compound & symmetry & case & experiment & method & calculated min. direct gap [eV] \\
\hline
Ga5P2As2Sb & C2 & (100) surface, 13.4 Å film & - & HISS & 1.685 \\
(010) GaInSb2 surface & #26 & film thickness 7.7 Å & bulk Ga0.5In0.5Sb (alloy, F-43m): band gap 0.34 eV & DFT-HSE06 & 1.202 \\
(010) In2CdCu2Se5 surface & #8 & film thickness 8.3 Å & - & DFT-HSE06 & 1.423 \\
(110) Bi2AlGa surface & #122 & film thickness 9.0 Å & - & DFT-HSE06 & 0.918 \\